Simulation summary

r²SCAN run on ordered Ge0.0625Si0.9375 in Amm2, neutral silicon-site vacancy (VSi) (site 3 of 8), Ge-rich limit, 32-atom supercell finished: formation energy = 3.5 eV
MACE-MPA-0 (machine-learned potential) run on TiNiSi4 in R-3m, neutral Ni vacancy, 24-atom cell, from the pure elements finished: formation energy = 1.9 eV
GGA-PBE run on Al4PAsSb2 in R3m, neutral arsenic-on-phosphorus antisite (AsP), 32-site supercell, all Δμ = 0 relative to the elemental phases finished: formation energy = 0.1 eV
PET-OMat-S (machine-learned potential) run on C11b niobium disilicide, neutral niobium-site vacancy (VNb), Si-rich limit, 27-atom supercell finished: formation energy = 3.0 eV
PET-OMat-S (machine-learned potential) run on TiAgZn3P4 in P-43m, neutral Ti vacancy, 36-atom cell, from the pure elements finished: formation energy = 4.6 eV
MACE-MPA-0 (machine-learned potential) run on KO3Br in R3m, neutral oxygen-site vacancy (VO), 45-site supercell, all Δμ = 0 relative to the elemental phases finished: formation energy = 1.0 eV
GGA-PBEsol run on willemite-II silicon nitride, neutral silicon-site vacancy (VSi), Si-rich limit, 28-atom supercell finished: formation energy = 10.8 eV
PBE+D3(BJ) run on WMoS2Se2 in P3m1, neutral Se-on-W antisite, 24-atom cell, from the pure elements finished: formation energy = 5.5 eV
MACE-MPA-0 (machine-learned potential) run on Ga2BiSe4 in P4/nnc, neutral Cu interstitial, 28-atom cell, from the pure elements finished: formation energy = 1.0 eV
r2SCAN+D4 run on eta2-AlCu, neutral aluminum-site vacancy (VAl) (next to 6 Al and 6 Cu), Cu-rich limit, 30-atom supercell (remark: doubtful: it includes the strain energy of another functional's geometry) finished: formation energy = 0.9 eV
r²SCAN run on cuprous aluminum chloride in P-42c, neutral native copper interstitial (Cu_i), 24-site supercell, all Δμ = 0 relative to the elemental phases finished: formation energy = 2.8 eV
r²SCAN run on PbCl2-type barium chloride, neutral chlorine-site vacancy (VCl) (12-fold site), Cl-rich limit, 24-atom supercell finished: formation energy = 4.7 eV